Calculated properties

a learned potential, on a structure that the potential relaxed and DFT didn't gives In<sub>24</sub>SiBi<sub>22</sub>Te [P4mm] a volume after relaxation with a machine-learning interatomic potential instead of DFT of 29.13 Å³/atom, a ΔE<sub>f</sub> with both energy and relaxation from an ML potential instead of DFT of 0.001 eV per atom and a ML-potential decomposition energy (negative if stable, structure relaxed by the potential and not by DFT) of 32 meV/atom.